* Ga2NSb (Pmc2_1), P = 6 GPa: DFT-r2SCAN a 3.613 Å, cell length b 6.472 Å, c lattice constant 6.037 Å, density ρ 6.473 g/cm3, mean nearest-neighbour distance 2.124 Å, smallest first-neighbour distance of nitrogen 1.949 Å
* zinc-blende boron monoarsenide, +3.6% shear deformation between [110] and [001]: DFT-HSE06 calculated lowest direct bandgap 3.633 eV; vs experiment: unstrained BAs (F-43m): smallest direct gap = 4.12 eV (298 K, ellipsometry)